Simulation summary

We ran r2SCAN ΔSCF on r2SCAN+rVV10 geometries on a C atom (bonded to 3 H and C; one of 3 alike) of intact adsorbed AlEt3 on a-SiO2 functionalized with OH at 4.1 groups/nm² (adsorption density 0.69 nm⁻²) (remark: its lab check passed, but had no case like this; one small patch, and a learned potential made the glass; the surface is metastable, as it has a lower form; at best metastable, as a reacted form is lower) and found that its core-level C 1s binding energy (from the vacuum level of the adsorbate-free surface, calibrated to one measured line) is 289.62 eV.